Computed values

| crystal | symmetry | case | functional | remark | result |
|---|---|---|---|---|---|
| NiTa$_{3}$W$_{2}$ | Cmmm, No. 65 | - | SCAN+rVV10 | - | calculated bandgap 0.00 eV |
| Cd$_{2}$Ge$_{3}$ | C2/m, No. 12 | - | HSE06 | - | DOS near E$_{F}$ (about ±0.2 eV) 0.382 states/eV per atom |
| Br$_{2}$Li$_{5}$N | Immm, No. 71 | (001) biaxial strain, ε = -1.5% | HSE06 | - | mean atomic volume 16.8 A^3/atom |
| Ga$_{2}$InSe$_{2}$Te | - | 2D sheet, uniaxially strained in-plane by +1%, normal to a shortest lattice vector | LDA | - | calculated bandgap 1.11 eV |
| Al$_{5}$AsGaN$_{5}$ | P1, No. 1 | (001) biaxial strain, ε = -1.2% | r²SCAN+D3(BJ)-ATM | - | electron band mass 0.27 m_0 |
| Fe$_{3}$Ni$_{5}$ | Cmmm, No. 65 | - | SevenNet-l3i5 (machine-learned potential) | - | bulk elastic modulus 209 GPa |
| BiNa$_{2}$S$_{2}$ScSe$_{2}$ | P2/m, No. 10 | (001) in-plane biaxial strain of +1.5%, no out-of-plane cell relaxation | LAK | - | strong-absorption edge at α = 10 × 10⁴ cm⁻¹ 2.810 eV; R at 589 nm 24.89 %; optical constant n at 589 nm 2.991; k at 589 nm 0.000; optical constant n at 193 nm 0.873; k at 193 nm 1.838 |
| Co$_{3}$MoPt$_{3}$Ti | P-4m2, No. 115 | - | r2SCAN | - | net magnetization 0.49 μB/atom |
| GeMg$_{2}$Te$_{4}$ | I-42m, No. 121 | - | PBEsol | - | electron band mass 0.56 m_0 |
| B$_{3}$GaP$_{2}$Sb$_{2}$ | Amm2, No. 38 | - | PET-OMAD-S (machine-learned potential) | - | mean atomic volume 16.5 A^3/atom |
| Ca$_{2}$CuFe$_{2}$ | Immm, No. 71 | - | AM05 | not the ground state; doubtful: it includes the strain energy of another functional's geometry | formation energy from the elements 0.33 eV/atom |
| CdCu$_{2}$O$_{4}$ | I4$_{1}$/a, No. 88 | - | r2SCAN | - | formation energy from the elements -0.88 eV/atom |